formula & system & method & remark & result \\
\hline
hydroxylated (001) surface of monoclinic HfO$_2$ with 7.6 bridging OH groups per nm² & O atom (in C9H21O3Ti; bonded to C and Ti; one of 2 alike) of the adsorbed product of the step O-H* + Ti(OiPr)4 → O-Ti(OiPr)3* + iPrOH, coverage = 0.95/nm2 & HSE06 ΔSCF on r²SCAN+rVV10 geometries & its lab check passed, but had no case like this; the product may have lower forms & O 1s BE (vs. E$_{vac}$ of the adsorbate-free surface, one-point calibration to experiment) 535.88 eV; O 1s binding energy shift relative to the substrate peak 0.57 eV \\
hydroxylated wurtzite ZnO(10$\bar{1}$0), with 3.0 terminal OH, 3.0 bridging OH and 3.0 H$_2$O per nm² of surface & surface O atom (bonded to Zn, and to Si of the adsorbate; accepting 2 H bonds from O; 0.1 Å above the adsorbate-free surface's top heavy atom) beside the adsorbed product of the step O-H* + Si2Cl6 → O-Si(SiCl3)Cl2* + HCl (SiCl3 = trichlorosilyl), coverage = 0.75/nm2 & r²SCAN ΔSCF on r²SCAN+rVV10 geometries & its lab check passed, but had no case like this; the product may have lower forms & O 1s BE (vs. E$_{vac}$ of the adsorbate-free surface, one-point calibration to experiment) 535.70 eV; O 1s binding energy shift relative to the substrate peak 0.74 eV; initial-state contribution to the O 1s core-level shift relative to the substrate peak -0.01 eV; final-state relaxation term in BE(O 1s) − BE(substrate O 1s) 0.75 eV \\
clean (0001)-oriented α-Al$_2$O$_3$ surface & surface O atom (bonded to 2 Al, and to C of the adsorbate; 0.2 Å above the adsorbate-free surface's top heavy atom) beside intact adsorbed COS, coverage = 0.73/nm2 & r²SCAN ΔSCF on r²SCAN+rVV10 geometries & its lab check passed, but had no case like this & O 1s BE (vs. E$_{vac}$ of the adsorbate-free surface, one-point calibration to experiment) 538.20 eV; O 1s binding energy shift relative to the substrate peak 2.86 eV; initial-state contribution to the O 1s core-level shift relative to the substrate peak 2.69 eV; final-state relaxation term in BE(O 1s) − BE(substrate O 1s) 0.17 eV \\
α-cristobalite SiO2(101) with 4.9 single silanols per nm² & O atom (in C8H24GeO2SbSi2; bonded to C and Ge; accepting an H bond from O; one of 2 alike) of the adsorbed product of the step O-Ge(OMe)3* + Sb(SiMe3)3 → O-Ge(OMe)2(Sb(SiMe3)2)* + SiMe3(OMe) (earlier: Ge(OMe)4 binds at O-H and loses OMe as MeOH), coverage 0.61 per nm² & PBEsol ΔSCF on r²SCAN+rVV10 geometries & its lab check passed, but had no case like this; the product may have lower forms; less sure, as electrons probably drifted into a level that the hole pulls down & O 1s BE (vs. E$_{vac}$ of the adsorbate-free surface, one-point calibration to experiment) 537.71 eV; O 1s binding energy shift relative to the substrate peak -0.23 eV \\
0.25 ML O(hcp)/Ru(0001)-(2×2) & O atom (bonded to C and Hf, and to Ru of the surface; one of 2 alike) of intact adsorbed Hf(OtBu)4, coverage = 0.57/nm2 & PBEsol ΔSCF on r²SCAN+rVV10 geometries & its lab check passed, but had no case like this; a bond of the surface opens & O 1s binding energy (referenced to the Fermi level, calibrated to one measured line) 530.45 eV \\